| crystal | case | theory | remark | O 1s XPS binding energy shift (initial-state approximation) referenced to the mean of all O sites in the defect-free film [eV] | ΔE$_B$(O 1s, initial state) with respect to the same site in the defect-free cell [eV] |
|---|---|---|---|---|---|
| amorphous InGaZnO4 of low density (5.24 g/cm³) | O atom (bonded to 2 In and 1 Ga; 2.83 Å from the defect) at an O vacancy holding two H (charge +2; as one H on metal and a hydroxyl; the missing O was bonded to 1 In, 1 Ga and 1 Zn; nearest metals Ga at 1.6 Å, Zn at 2.0 Å, Zn at 3.0 Å, In at 3.0 Å and In at 3.6 Å) | r²SCAN | not checked against measurements; a learned potential made the glass; without the cell's charged background, about 0.2 eV higher per unit of positive charge; with the core hole its sign may differ | 0.19 | 0.32 |